First-principles data

formula; system; theory; remark; activation energy for molecular desorption from the Arrhenius equation at 250 °C [eV]; log10 of the prefactor of molecular desorption in s⁻¹ at 250 °C; log10[k_des,mol (s⁻¹)] at 150 °C; log10[k_des,mol (s⁻¹)] at 250 °C; log10[k_des,mol (s⁻¹)] at 350 °C
methylated a-SiO2 (SiOCH model) with 2.8 Si-CH3 and 1.4 OH per nm²; pentakis(dimethylamido)tantalum adsorbed, 1.45 nm² cell; transition-state theory on r²SCAN+rVV10; "not checked against measurements; one patch of a glass that a learned potential made; the slab may have a lower form"; 0.85; 19.6; 9.5; 11.4; 12.8